Simulation summary

a-InGaZnO₄ (cooling rate 3 K/ps), O atom (bonded to 2 Ga and 1 Zn at 1.81 to 1.95 Å), quenched sample no. 1, free of defects by LAK on r2SCAN geometries (remark: such values missed their lab check; a learned potential made the glass) => ¹⁷O NMR quadrupolar coupling parameter C_Q 4.42 MHz